Computed values

| crystal | system | functional | remark | result |
|---|---|---|---|---|
| SiHCl3 on Ni/Si-terminated NiSi(111) | - | optB88-vdW//rev-vdW-DF2 | the same calculation in rev-vdW-DF2 missed its lab check | energy of adsorption (negative = exothermic) -0.50 eV; ΔE_f (vs. HCl(g), SiH4(g), H2(g)) -2.99 eV |
| Ir(211) with adsorbed BH3 | - | optB88-vdW//rev-vdW-DF2 | the same calculation in rev-vdW-DF2 missed its lab check; some starts fell apart, so it may be short-lived | energy of adsorption (negative = exothermic) -2.20 eV |
| acetic acid adsorbed on Si(100)-(2×1), with one H on each dimer atom | adsorbed without dissociation, 0.85/nm² | RPA+rSE@PBEsol//r2SCAN+rVV10 | not checked against measurements; at best metastable, as a reacted form is lower in r2SCAN+rVV10 | adsorption energy, defined as E(adsorbate/surface) − E(surface) − E(free adsorbate) -0.38 eV |
| V(NEtMe)4 adsorbed on hydroxylated α-Al2O3(0001), with 15.3 bridging OH per nm² | coverage 0.73 per nm², intact | HSE06-D3//r2SCAN+rVV10 | not checked against measurements | adsorption energy, defined as E(adsorbate/surface) − E(surface) − E(free adsorbate) -1.10 eV |
| SiF4 adsorbed on bare anatase TiO2(101) | coverage 0.86 per nm², intact | ωB97M-V//r2SCAN+rVV10 | not checked against measurements; at best metastable, as a reacted form is lower in r2SCAN+rVV10 | adsorption energy, defined as E(adsorbate/surface) − E(surface) − E(free adsorbate) -0.75 eV |
| Mo(110) with adsorbed CF4 | - | RPBE//rev-vdW-DF2 | the same calculation in rev-vdW-DF2 missed its lab check | energy of adsorption (negative = exothermic) 0.07 eV; ΔE_f (vs. HF(g), CH4(g), H2(g)) 3.04 eV |
| HfBr4 on bare alpha-MoO3(010) | adsorbed without dissociation, 0.77/nm² | r2SCAN+rVV10 | not checked against measurements | adsorption energy, defined as E(adsorbate/surface) − E(surface) − E(free adsorbate) -0.61 eV |
| adsorbed AlH2(N(CH3)2) on Al3Ta(110) with Al termination | - | optB88-vdW//rev-vdW-DF2 | the same calculation in rev-vdW-DF2 missed its lab check | energy of adsorption (negative = exothermic) -2.43 eV; formation energy taking Al(s), CH4(g), NH3(g) and H2(g) as the reference states -0.28 eV |
| cyclo[CH(SiH3)CHCHCHCH] adsorbed on Si-terminated TaSi2(10-12) | - | rev-vdW-DF2 | this method missed its lab check; an adsorbed state has a lower form, perhaps behind a barrier; some starts fell apart, so it may be short-lived | energy of adsorption (negative = exothermic) -1.15 eV; ΔE_f (vs. SiH4(g), CH4(g), H2(g)) 4.84 eV |
| adsorbed AlI(CH3CH(CH2)CH3)2 on the aluminum-terminated (110) surface of Al3Ti | - | r2SCAN+rVV10//rev-vdW-DF2 | the same calculation in rev-vdW-DF2 missed its lab check; some starts fell apart, so it may be short-lived | energy of adsorption (negative = exothermic) -1.59 eV; formation energy taking Al(s), CH4(g), HI(g) and H2(g) as the reference states 3.12 eV |
| SiF2I2 adsorbate on Mo3Si(110), Si-terminated | - | RPBE//rev-vdW-DF2 | the same calculation in rev-vdW-DF2 missed its lab check; some starts fell apart, so it may be short-lived | energy of adsorption (negative = exothermic) -0.51 eV; energy of formation from HF(g), SiH4(g), HI(g) and H2(g) -3.88 eV |
| CF on amorphous SiO2 with 4.1 OH/nm² | adsorbed without dissociation, 0.69/nm² | HSE06-D3//r2SCAN+rVV10 | the same calculation in r2SCAN+rVV10 missed its lab check; one small patch, and a learned potential made the glass; the surface is metastable, as it has a lower form; at best metastable, as a reacted form is lower in r2SCAN+rVV10 | adsorption energy, defined as E(adsorbate/surface) − E(surface) − E(free adsorbate) -0.41 eV |
| NH adsorbed on the hydroxylated monoclinic HfO2 (-111) surface (2.3 terminal OH/nm² and 2.3 bridging OH/nm²) | adsorbed without dissociation, 0.76/nm² | RPBE-D3//r2SCAN+rVV10 | not checked against measurements | adsorption energy, defined as E(adsorbate/surface) − E(surface) − E(free adsorbate) -1.86 eV |
| Ti(NMe2)4 adsorbed on 4H-SiC(0001), with one OH on each top Si atom | coverage 1.02 per nm², intact | rev-vdW-DF2//r2SCAN+rVV10 | not checked against measurements; an idealized termination | adsorption energy, defined as E(adsorbate/surface) − E(surface) − E(free adsorbate) -0.61 eV |
| SiF2I2 on Si-terminated MnP-type RhSi(011), axes b < a < c | - | optB88-vdW//rev-vdW-DF2 | the same calculation in rev-vdW-DF2 missed its lab check | energy of adsorption (negative = exothermic) -0.77 eV; energy of formation from HF(g), SiH4(g), HI(g) and H2(g) -4.66 eV |
| OH adsorbed on bare monoclinic ZrO2(-111) | coverage 0.75 per nm², intact | HSE06-D3//r2SCAN+rVV10 | not checked against measurements | adsorption energy, defined as E(adsorbate/surface) − E(surface) − E(free adsorbate) -1.66 eV |
| GaMe3 adsorbed on bare Ru(0001) | coverage 0.99 per nm², intact | r2SCAN+rVV10 | this method missed its lab check; at best metastable, as a reacted form is lower in r2SCAN+rVV10 | adsorption energy, defined as E(adsorbate/surface) − E(surface) − E(free adsorbate) -1.88 eV |
| TiCl4/AlN(10-10), clean surface | adsorbed without dissociation, 1.08/nm² | RPBE-D3//r2SCAN+rVV10 | not checked against measurements; partly dissociated, with a bond stretched by over 18% | adsorption energy, defined as E(adsorbate/surface) − E(surface) − E(free adsorbate) -4.48 eV |
| H2S on amorphous InGaZnO4 with 6.9 OH/nm² | adsorbed without dissociation, 0.86/nm² | RPA+rSE@PBEsol//r2SCAN+rVV10 | not checked against measurements; one small patch, and a learned potential made the glass; the surface is metastable, as it has a lower form; at best metastable, as a reacted form is lower in r2SCAN+rVV10 | adsorption energy, defined as E(adsorbate/surface) − E(surface) − E(free adsorbate) -0.55 eV |
| SiCl3F/TiSi2(021) adsorption system (C49 phase, Si outermost layer, axes ordered a < c < b) | - | RPBE//rev-vdW-DF2 | the same calculation in rev-vdW-DF2 missed its lab check | energy of adsorption (negative = exothermic) 0.18 eV; energy of formation from HF(g), SiH4(g), HCl(g) and H2(g) -3.03 eV |
| H2(ads) on Rh(211) precovered with cyclopentadienyl (Cp) groups at 2.2 per nm² | simulation cell of 1.78 nm² in the surface plane | rev-vdW-DF2 | this method missed its lab check on clean surfaces; the layer rearranges into a higher form than its reference, and a lower one may exist; it may split as it lands | energy of adsorption (negative = exothermic) -0.19 eV |
| BuSH adsorbed on a free monolayer of MoS2 | adsorbed without dissociation, 0.72/nm² | r2SCAN+rVV10 | not checked against measurements | adsorption energy, defined as E(adsorbate/surface) − E(surface) − E(free adsorbate) -0.48 eV |
| H2Se/Ge(100) adsorption system, bare p(2×2) substrate with buckled dimers | adsorbed without dissociation, 0.78/nm² | RPBE-D3//r2SCAN+rVV10 | the same calculation in r2SCAN+rVV10 missed its lab check; at best metastable, as a reacted form is lower in r2SCAN+rVV10 | adsorption energy, defined as E(adsorbate/surface) − E(surface) − E(free adsorbate) -0.71 eV |
| HN(CH3)2/δ-Ni2Si(100) (Ni-terminated, axes b < a < c) | - | RPBE//rev-vdW-DF2 | the same calculation in rev-vdW-DF2 missed its lab check | energy of adsorption (negative = exothermic) -0.76 eV; ΔE_f (vs. CH4(g), NH3(g), H2(g)) 1.43 eV |
| CH3NCCH2(ads) on the mixed Sc–Si termination of ScSi(010) (unit cell edges c < a < b) | - | rev-vdW-DF2 | this method missed its lab check | energy of adsorption (negative = exothermic) -2.76 eV; ΔE_f (vs. CH4(g), NH3(g), H2(g)) 2.34 eV |
| NH3 adsorbed on a free monolayer of WSe2 | coverage 0.66 per nm², intact | rev-vdW-DF2//r2SCAN+rVV10 | not checked against measurements | adsorption energy, defined as E(adsorbate/surface) − E(surface) − E(free adsorbate) -0.15 eV |
| Si-terminated (10-11) slab of hexagonal MoSi2 with adsorbed cyclic CH(SiH3)CHCHCHCH | - | r2SCAN+rVV10//rev-vdW-DF2 | the same calculation in rev-vdW-DF2 missed its lab check | energy of adsorption (negative = exothermic) -1.36 eV; ΔE_f (vs. SiH4(g), CH4(g), H2(g)) 5.40 eV |
| adsorbed SiF3N(CH3)2 on the Si-terminated (011) facet of IrSi (axes chosen so that b < a < c) | - | optB88-vdW//rev-vdW-DF2 | the same calculation in rev-vdW-DF2 missed its lab check | energy of adsorption (negative = exothermic) -1.02 eV; ΔE_form against gas-phase CH4, NH3, SiH4, HF and H2 -3.80 eV |
| I adatom on Si-terminated NiSi2(111) | - | optB88-vdW//rev-vdW-DF2 | the same calculation in rev-vdW-DF2 missed its lab check | energy of adsorption (negative = exothermic) -2.53 eV; E_form using HI gas and H2 gas as references -1.45 eV |
| adsorbed BCl3 on the NH-terminated TiN(111) surface, with NH groups occupying all of the next N positions | adsorbed without dissociation, 1.08/nm² | rev-vdW-DF2 | not checked against measurements; an idealized termination | adsorption energy, defined as E(adsorbate/surface) − E(surface) − E(free adsorbate) -0.95 eV |
| Te(SiMe3)2 adsorbed on bare Cu(111) | adsorbed without dissociation, 0.67/nm² | rev-vdW-DF2 | the same calculation in r2SCAN+rVV10 missed its lab check | adsorption energy, defined as E(adsorbate/surface) − E(surface) − E(free adsorbate) -1.29 eV |
| SiH3(NMe2) adsorbed on hydroxylated wurtzite ZnO(10-10), with 3.0 terminal OH, 3.0 bridging OH and 3.0 H2O per nm² | adsorbed without dissociation, 0.75/nm² | ωB97M-V//r2SCAN+rVV10 | not checked against measurements; at best metastable, as a reacted form is lower in r2SCAN+rVV10 | adsorption energy, defined as E(adsorbate/surface) − E(surface) − E(free adsorbate) -0.57 eV |